First-principles data

V_O with 2 added H near the a-ZrO2/a-Al2O3 interface (0.1 Å into the amorphous Al2O3 from interface 1) was studied in HSE06 (remark: one site in one model; the defect moves or rebonds away from this site; not checked against measurements), where its energy required to remove 2 H as free atoms, with the charge staying at +1 equals 3.39 eV.
Rh_{Si} in Si2CN4 (silicon carbodiimide nitride) (Aea2, no. 41) was studied in r2SCAN, where its nearest-neighbor Rh-N distance (charge state +2) equals 1.85 Å, its displacement of Rh from the lattice site in charge state +2 equals 0.20 Å, its nearest-neighbor Rh-N distance (charge state +1) equals 1.86 Å, its displacement of Rh from the lattice site in charge state +1 equals 0.25 Å, its nearest-neighbor Rh-N distance (charge state 0) equals 1.95 Å and its displacement of Rh from the lattice site in charge state 0 equals 0.33 Å.
MgCp2 adsorbed on hydroxylated rutile SnO2(110), with 4.7 terminal OH and 4.7 bridging OH per nm² (coverage 0.78 per nm², intact) was studied in r²SCAN+rVV10 (remark: partly dissociated, with a bond stretched by over 18%; the gap nearly closes, so it's sensitive to the cell and method), where its length of the shortest adsorbate-to-surface Mg-O bond equals 2.02 Å, its largest change in Mg–C bond distance upon adsorption equals 1.458 Å and its largest C-C bond length change upon adsorption equals -0.046 Å.
Vanadium replacing Mo in 3R-moly disulfide (R3m, no. 160) was studied in DD-RSH-CAM, where its nearest-neighbor V-S distance (charge state -1) equals 2.33 Å and its displacement of V from the lattice site in charge state -1 equals 0.00 Å.
Within r²SCAN on HSE06 geometries, Nb_{Hf}-Zr_{Hf} in monoclinic hafnium(IV) oxide (P2_1/c, no. 14) (charge 0, spin 1/2, about C1 symmetry, nucleus: Hf with 7 O at 2.05 to 2.25 Å, 3.45 Å from the atom with the most spin) is found to have a spin-up minus spin-down electron count in the atom's Voronoi cell of 0.005 electrons.
Within LAK on r²SCAN geometries, an O atom (bonded to 1 In and 3 Zn; 3.08 Å from the defect) at an O vacancy holding one H (charge -1; as H on metal; the missing O was bonded to 1 In and 2 Zn; nearest metals Zn at 1.8 Å, In at 2.4 Å, Zn at 2.4 Å, In at 3.4 Å and Zn at 3.7 Å) in amorphous In-Zn-O with In:Zn = 1:1 (remark: such values missed their lab check; a learned potential made the glass; it may ionize in a larger cell; metals trap two of the electrons, and in HSE06 such forms are almost never as stable as charge +1) is found to have a ¹⁷O QCC (C_Q) of -2.34 MHz.
An O atom (bonded to 1 In and 2 Ga at 1.83 to 2.19 Å) in amorphous In-Ga oxide (In:Ga = 1:5) (defect-free, quenched sample 6) was studied in HSE06 on r²SCAN geometries (remark: such values missed their lab check; a learned potential made the glass), where its ¹⁷O QCC (C_Q) equals 6.10 MHz.
La on Cd's site in zinc-blende CdTe (F-43m) was studied in HSE06 (remark: this method missed its lab check), where its highest stable charge state equals 1 e and its lowest stable net charge equals 0.00 e.